Simulation summary

C₁₄H₁₁ClN₂O [P1̄, triclinic]
functional: r2SCAN+rVV10
bulk-to-shear modulus ratio: 2.05
longitudinal wave speed c_L: 3.85 km/s
shear sound velocity: 2.09 km/s
average speed of sound: 2.33 km/s
Debye characteristic temperature: 325 K
theoretical minimum κ_L: 0.98 W/(m·K)

vacancy-ordered double perovskite Cs2PtCl6 [Fm-3m]
functional: r2SCAN+rVV10
bulk-to-shear modulus ratio: 1.77
longitudinal wave speed c_L: 2.56 km/s
shear sound velocity: 1.45 km/s
average speed of sound: 1.62 km/s
Debye characteristic temperature: 157 K
theoretical minimum κ_L: 0.32 W/(m·K)

InGaMoO6 [P42nm]
functional: r²SCAN
bulk-to-shear modulus ratio: 2.45
longitudinal wave speed c_L: 7.12 km/s
shear sound velocity: 3.66 km/s
average speed of sound: 4.10 km/s
Debye characteristic temperature: 545 K
theoretical minimum κ_L: 1.6 W/(m·K)

As₂C₂Nb₃V [P3m1, trigonal]
functional: r²SCAN
remark: metallic, and in good metals electrons carry most of the heat
bulk-to-shear modulus ratio: 1.66
longitudinal wave speed c_L: 7.12 km/s
shear sound velocity: 4.12 km/s
average speed of sound: 4.57 km/s
Debye characteristic temperature: 568 K
theoretical minimum κ_L: 1.5 W/(m·K)

Zn2Sn2Sb3P [C2]
functional: r2SCAN+rVV10
bulk-to-shear modulus ratio: 1.83
longitudinal wave speed c_L: 4.15 km/s
shear sound velocity: 2.33 km/s
average speed of sound: 2.60 km/s
Debye characteristic temperature: 253 K
theoretical minimum κ_L: 0.52 W/(m·K)

Y2PdCu3Al4 [P-4m2]
functional: r²SCAN
remark: metallic, and in good metals electrons carry most of the heat
bulk-to-shear modulus ratio: 2.43
longitudinal wave speed c_L: 5.37 km/s
shear sound velocity: 2.77 km/s
average speed of sound: 3.10 km/s
Debye characteristic temperature: 356 K
theoretical minimum κ_L: 0.90 W/(m·K)

ThSe [Pm-3m]
functional: r²SCAN
remark: metallic, and in good metals electrons carry most of the heat
bulk-to-shear modulus ratio: 1.86
longitudinal wave speed c_L: 4.05 km/s
shear sound velocity: 2.27 km/s
average speed of sound: 2.52 km/s
Debye characteristic temperature: 258 K
theoretical minimum κ_L: 0.56 W/(m·K)

CdO₇S₂ [P2₁/c, monoclinic]
functional: r²SCAN
bulk-to-shear modulus ratio: 1.37
longitudinal wave speed c_L: 3.44 km/s
shear sound velocity: 2.09 km/s
average speed of sound: 2.31 km/s
Debye characteristic temperature: 285 K
theoretical minimum κ_L: 0.73 W/(m·K)

SnGe [F-43m]
functional: r²SCAN
bulk-to-shear modulus ratio: 1.50
longitudinal wave speed c_L: 4.32 km/s
shear sound velocity: 2.56 km/s
average speed of sound: 2.84 km/s
Debye characteristic temperature: 276 K
theoretical minimum κ_L: 0.56 W/(m·K)

Fe₂GaNi₆ [C2/m, monoclinic]
functional: r²SCAN
remark: metallic, and in good metals electrons carry most of the heat
bulk-to-shear modulus ratio: 2.36
longitudinal wave speed c_L: 5.88 km/s
shear sound velocity: 3.06 km/s
average speed of sound: 3.42 km/s
Debye characteristic temperature: 457 K
theoretical minimum κ_L: 1.3 W/(m·K)

CuNi2S4 [Fd-3m]
functional: r²SCAN
remark: metallic, and in good metals electrons carry most of the heat
bulk-to-shear modulus ratio: 2.65
longitudinal wave speed c_L: 5.93 km/s
shear sound velocity: 2.97 km/s
average speed of sound: 3.33 km/s
Debye characteristic temperature: 398 K
theoretical minimum κ_L: 1.1 W/(m·K)

Al₄FeRu₅ [P4/mmm, tetragonal]
functional: r²SCAN
remark: metallic, and in good metals electrons carry most of the heat
bulk-to-shear modulus ratio: 1.87
longitudinal wave speed c_L: 6.75 km/s
shear sound velocity: 3.77 km/s
average speed of sound: 4.20 km/s
Debye characteristic temperature: 529 K
theoretical minimum κ_L: 1.4 W/(m·K)